Calculated properties

Within r2SCAN+rVV10, the (0001) surface of RbTbTe2 (R-3m) is found to have an E$_{surf}$ of 0.5 J/m2.
Within r2SCAN meta-GGA, tetragonal Mn$_2$FeZnN (001) (P4/mmm) is found to have an E$_{surf}$ of 1.6 J/m2.
The (111) surface of Th2CoC (Cmcm) (no spin) was studied in r2SCAN meta-GGA, where its E$_{surf}$ equals 1.1 J/m2.
Within r2SCAN meta-GGA, cubic uranium dodecaboride (311) (Fm$\bar{3}$m) is found to have an E$_{surf}$ of 3.1 J/m2.
Within r2SCAN meta-GGA, the (30-31) surface of Hf2Ge (P-62m) is found to have an E$_{surf}$ of 2.2 J/m2.
The (100) surface of CaY5 (Cm) was studied in DFT-LDA, where its E$_{surf}$ equals 1.0 J/m2.
Within r2SCAN meta-GGA, orthorhombic TaAl (100) (Cmmm) is found to have an E$_{surf}$ of 2.3 J/m2.
Within r2SCAN meta-GGA, monoclinic Ba$_2$PbGeO$_5$ (100) (P2$_1$) is found to have an E$_{surf}$ of 0.5 J/m2.
Within r2SCAN meta-GGA, the (10-13) surface of Mg2Co3Si (P63/mmc) is found to have an E$_{surf}$ of 1.9 J/m2.
orthorhombic Ba$_3$CaO$_4$ (010) (Amm2) was studied in r2SCAN meta-GGA, where its E$_{surf}$ equals 0.6 J/m2.
Within r2SCAN meta-GGA, monoclinic Zr$_2$PtSi$_2$ (20$\bar{1}$) (C2/m) is found to have an E$_{surf}$ of 1.9 J/m2.
Within r2SCAN+rVV10, the (001) surface of Cu6TaNbTe8 (P-4m2) is found to have an E$_{surf}$ of 0.6 J/m2.
orthorhombic barium metaniobate (112) (C222$_1$) was studied in r2SCAN meta-GGA, where its E$_{surf}$ equals 1.0 J/m2.
monoclinic Ba$_3$Mo$_2$O$_8$ (001) (C2/c) was studied in r2SCAN meta-GGA (remark: perhaps lowered by a distortion), where its E$_{surf}$ equals 0.6 J/m2.
Within r2SCAN meta-GGA, orthorhombic GeSiO$_4$ (110) (Cmmm) is found to have an E$_{surf}$ of 1.3 J/m2.
monoclinic BaMg$_{11}$Al (010) (C2/m) was studied in r2SCAN meta-GGA, where its E$_{surf}$ equals 0.8 J/m2.
Within DFT (PBEsol), orthorhombic CaMoO$_3$ (100) is found to have an E$_{surf}$ of 1.4 J/m2.
monoclinic Cu$_8$Ge$_3$ (111) (C2/m) was studied in r2SCAN meta-GGA, where its E$_{surf}$ equals 1.0 J/m2.
Within r2SCAN meta-GGA, the (211) surface of Sr3AsN (Pm-3m) is found to have an E$_{surf}$ of 0.8 J/m2.
Within r2SCAN+rVV10, the (111) surface plane of petzite (Ag3AuTe2) is found to have an E$_{surf}$ of 0.6 J/m2.
The (001) surface of Na2Ga7Ge (P-4m2) was studied in r2SCAN+rVV10, where its E$_{surf}$ equals 0.9 J/m2.
The (10-13) surface of Zr2TaB6 (P6/mmm) was studied in r2SCAN meta-GGA, where its E$_{surf}$ equals 2.5 J/m2.
Within r2SCAN+rVV10, the (110) surface of Zr3Ni3Sb4 (I-43d) (no spin) is found to have an E$_{surf}$ of 1.6 J/m2.
diamond-cubic germanium (111) (Fd$\bar{3}$m) was studied in DFT-LDA, where its E$_{surf}$ equals 1.3 J/m2. Experimentally, it has a surface energy of 1.06 J/m² ((111) face, near liquid nitrogen temperature).
Within r2SCAN meta-GGA, tetragonal Ca$_2$Pd$_5$As$_2$ (116) (P4/mmm) is found to have an E$_{surf}$ of 0.9 J/m2.
Within r2SCAN+rVV10, the (112) surface of Nb5GaSn2 (I4/mcm) is found to have an E$_{surf}$ of 2.2 J/m2.
tetragonal Mg$_2$FeIr$_5$B$_2$ (310) (P4/mbm) was studied in r2SCAN meta-GGA, where its E$_{surf}$ equals 2.4 J/m2.
tetragonal La$_2$Te (001) (I4/mmm) was studied in r2SCAN+rVV10, where its E$_{surf}$ equals 0.9 J/m2.
Within r2SCAN meta-GGA, åkermanite-type Ba$_2$CoGe$_2$O$_7$ (110) is found to have an E$_{surf}$ of 1.0 J/m2.
The (2-1-12) surface of RbP3O8 (P-3) was studied in r2SCAN meta-GGA, where its E$_{surf}$ equals 0.5 J/m2.
Within r2SCAN meta-GGA, hexagonal ScMoN$_2$ (10$\bar{1}$5) (P6$_3$/mmc) is found to have an E$_{surf}$ of 1.6 J/m2.
rhombohedral Sr$_2$PbV$_2$O$_8$ (01$\bar{1}$5) (R3m) was studied in r2SCAN+U, where its E$_{surf}$ equals 0.6 J/m2.